formula & space group & theory & formation energy [eV/atom] \\
\hline
TiSnO₄ & I4̄m2 & r²SCAN & -2.52 \\